Computed values

* Ba2GeP2 (space group P21/c), holes: r2SCAN + spin-orbit coupling (remark: The undoped crystal's own electrons and holes change the coefficient by 10 μV/K or more up to 10¹⁸ per cm³ at 600 K and up to 10¹⁹ at 900 K, and the second set's often at heavier doping and lower temperature too. Those values, of which some even have their sign reversed, hang on the gap, and on giving electrons and holes the same relaxation time. r2SCAN usually makes a gap too narrow. HSE06 gives these bands a gap of 0.94 eV) Seebeck coefficient at 300 K and a carrier concentration of 1e+18 cm⁻³ 532 μV/K, Seebeck coefficient at 300 K and a carrier concentration of 1e+19 cm⁻³ 338 μV/K, Seebeck coefficient at 300 K and a carrier concentration of 1e+20 cm⁻³ 169 μV/K, Seebeck coefficient at 300 K and a carrier concentration of 1e+21 cm⁻³ 66 μV/K
* monoclinic Ga2TiO5 (space group P21), electron carriers: r2SCAN + spin-orbit coupling Seebeck coefficient at 300 K and a carrier concentration of 1e+18 cm⁻³ -614 μV/K, Seebeck coefficient at 300 K and a carrier concentration of 1e+19 cm⁻³ -417 μV/K, Seebeck coefficient at 300 K and a carrier concentration of 1e+20 cm⁻³ -226 μV/K, Seebeck coefficient at 300 K and a carrier concentration of 1e+21 cm⁻³ -73 μV/K